Calculations on Nb2Mo4IrGa in Pm with r²SCAN yield a D<sub>calc</sub> of 10.91 g/cm³, an average nearest-neighbour interatomic distance of 2.573 Å, a cell parameter a of 5.003 Å, a b lattice parameter of 5.010 Å, a c of 5.049 Å and an angle between the a and c axes of the conventional cell of 90.54 degrees.